When a C atom (bonded to 1 F at 1.33 Å and 3 Si at 1.99 to 2.03 Å; bonded to the added F; 0.4 Å into the amorphous SiO2 from the interface at the Si face (0001) of 4H-SiC) at a C dangling bond (backed by three Si, a C adatom over a second-layer C) with added F (charge 0; 1.1 Å into the amorphous SiO2 from the interface at the Si face (0001) of 4H-SiC) in a stack of SiO2/4H-SiC (polar faces) is calculated with HSE06 hybrid DFT (remark: one small model of the interface), the intrinsic-atomic-orbital (IAO) charge of C (ground state) is -0.30 e.